Computed values

ordered ZnS<sub>0.8</sub>Te<sub>0.2</sub> (I-4m2) / HSE / formation energy: -0.84 eV per atom
AlB2-type MgB<sub>2</sub> (P6/mmm), -1.5% uniaxial strain along [11-20] / r²SCAN / lattice constant c: 3.522 Å / density: 2.693 g/cm³ / mean distance to the nearest neighbour: 1.999 Å / shortest distance from Mg to its first shell of neighbours: 2.481 Å / longest distance from Mg to its first shell of neighbours: 2.505 Å / mean transverse strain: 0.174 % [experiment: unstrained MgB2 (hexagonal, P6/mmm): a = 3.086, c = 3.522 Å, density = 2.57 g/cm³ (298 K)]